{"compound": "Pb2CdSnS4", "space_group": "R-3m, no. 166", "method": "HISS", "remark": "doubtful", "me* [m_0]": 0.20}